Within PBEsol on HSE06 geometries, the point defect Co_Y in cubic Y2O3 (charge +2, spin 3, on the Y site with 6 O at a mean 2.28 Å, about C1 symmetry, nucleus: Y with 6 O at 2.20 to 2.45 Å, 3.81 Å from the atom with the most spin) (remark: hardly checked against measurements for such a metal; a lower, rearranged state exists; the isotropic part lacks core polarization) is found to have an A_iso(⁸⁹Y) of 0.77 MHz and an A_dip(⁸⁹Y) (A∥ = A_iso + 2A_dip) of -0.25 MHz.